| crystal | space group | theory | formation energy per atom [eV atom⁻¹] |
|---|---|---|---|
| TlInS2-III | P63/mmc | r²SCAN | -0.70 |
| CuPtZr2Hf2 | P4/mmm, no. 123 | r²SCAN | -0.44 |
| Zn4Si8O23B2 | P1, no. 1 | r²SCAN | -2.63 |
| ordered W0.25Mo0.75S2 | Pmmn, no. 59 | HSE06+D3 | -0.96 |
| NdCs3Sb2O6 | P-3m1, no. 164 | r²SCAN | -2.11 |
| AlAs7 | P212121, no. 19 | r2SCAN+rVV10 | 0.01 |
| Sr2Te5Cl2 | P21/c, no. 14 | rev-vdW-DF2 | -1.18 |
| Al4CuSc | I4/mmm, no. 139 | r²SCAN | -0.39 |
| HfSe5 | Cmcm, no. 63 | rev-vdW-DF2 | -0.67 |
| Cs2GeCl2F2 | Fmm2, no. 42 | r2SCAN+rVV10 | -2.32 |
| RhTc8Ge | Amm2, no. 38 | r²SCAN | -0.10 |
| Al9O14NF2 | P-1, no. 2 | r2SCAN+rVV10 | -3.07 |